vdW-DF2 gives B2 TiRu [Pm-3m, no. 221] (shear strain of +6.75% between the [001] and [110] directions) a mean density of states in a window of roughly ±0.2 eV centred on E$_F$ of 0.304 states/eV per atom, an average electron speed at the Fermi level of 6.344 10⁵ m/s, a ΔE vs. the undeformed cell of 15.67 meV atom⁻¹ and a tangential stress of 4.862 GPa.